Calculated properties

HSE gives Fe₂O₄Sr in P2₁ an average altermagnetic splitting ⟨ΔE⟩ from HSE06 of 0.015 eV.
r2SCAN+rVV10 predicts that Cu2CdSiS4 in I-42m has a density ρ of 4.36 g/cm³, an energy above the convex hull of competing phases of -15 meV/atom and an E_coh of 3.98 eV atom⁻¹. Measurements on Cu2CdSiS4 (wurtz-stannite, Pmn21) find a density of 4.258 g/cm³ (300 K, X-ray).
PET-MAD, harmonic, on a structure that the potential relaxed and DFT didn't predicts that Zn2Ti2O5 in C2/m has a wavenumber of the lowest-lying q = 0 optical phonon computed with an ML potential (negative for an unstable mode) of 22 cm^-1, a highest Γ-point phonon frequency without LO-TO splitting (machine-learning potential) of 774 cm^-1, a lowest phonon frequency at cell-doubling wavevectors from a machine-learning potential (negative if imaginary) of -25 cm^-1, an imaginary soft-mode frequency from an ML potential (most negative value, 0 if none) of -25 cm^-1 and a highest phonon wavenumber calculated with a machine-learning force field of 858 cm^-1.
r2SCAN+DMFT at 600 K with U = 6.7 eV and a fixed double counting, paramagnetic gives Nb₂NiPd₉ in I4/mmm (u: 6.7, double counting: fixed, bands: r2scan, kelvin: 600) a DMFT gap in the paramagnetic phase of 0.0 eV, a largest long-time local moment (z component, paramagnetic DMFT) of 0.47 Bohr magnetons and a largest DMFT instantaneous on-site magnetic moment (z component) of 1.77 Bohr magnetons.
PBEsol+DMFT at 600 K, paramagnetic predicts that Sr3YCu8O16 in P-4 (double counting: following, bands: pbesol, kelvin: 600) has a DMFT gap in the paramagnetic phase of 0.0 eV, a mass renormalisation factor within DMFT of 1.31, a Sommerfeld constant per formula unit calculated within DMFT of 27.1 mJ/(mol K²), a largest long-time local moment (z component, paramagnetic DMFT) of 0.14 Bohr magnetons and a largest DMFT instantaneous on-site magnetic moment (z component) of 0.83 Bohr magnetons.
r2SCAN+rVV10 predicts that O₆Rh₂Te in P3̄1m has a cell volume per atom of 12 Å^3/atom.
r²SCAN predicts that GeN₄Si₂ in Pnma has a magnetic moment per atom of 0.0 Bohr magnetons per atom.
r²SCAN predicts that KMnP in P6₃/mmc has a modulus of elasticity in shear of 22 GPa and a modulus of elasticity of 55 GPa.
r²SCAN gives Cr₂CuV in P2₁/m a density ρ of 7.15 g/cm³, an energy above the convex hull of competing phases of 13 meV/atom, an E_coh of 3.87 eV atom⁻¹ and a D(EF) of 0.47 per eV per atom.
r²SCAN predicts that Ge₆MnRu₃ in Pcc2 has a density ρ of 8.62 g/cm³, an energy above the convex hull of competing phases of 78 meV/atom, an E_coh of 4.74 eV atom⁻¹ and a D(EF) of 0.06 per eV per atom.
r²SCAN gives Fe₇Ti₆Zn₅ in P3̄m1 (ISPIN = 1) a cell volume per atom of 13 Å^3/atom.
HSE gives NaO₅PTc in P321 a calculated Eg^dir of 3.05 eV, a density ρ of 3.67 g/cm³ and an energy above the convex hull of competing phases of 78 meV/atom.